Simulation summary

formula  space group  case  functional  remark  result
ZrPd2Si2  Cmc21  (010) surface, 5.6 Å film  DFT (r2SCAN)  -  surface energy 1.93 J/m²
Hf2 Pt9 Ti1  No. 123  neutral platinum vacancy (site 3 of 4), supercell size: 24 atoms, reference: pure elements  DFT-PBEsol  -  defect formation energy 2.43 eV
S2 Se4 Sn2 Ta1  No. 156  nitrogen at the sulfur position (next to 3 Ta), substitution level 1/8  r²SCAN+rVV10  -  density of states within about 0.4 eV of the Fermi level 0.241 states/eV per atom
Au1 Fe1 Pd2  No. 123  -  DFT (r2SCAN)  doubtful: it relaxed to a cell whose proportions differ from the given one's by over 8%  lowest optical phonon at the zone centre (negative if imaginary) 87.11 cm⁻¹